First-principles data

[r2SCAN] Zr₄O₅N₂ (I4cm): compression modulus = 228 GPa
[r2SCAN] LiGdZn2Ge2 (P63/mmc): compression modulus = 74 GPa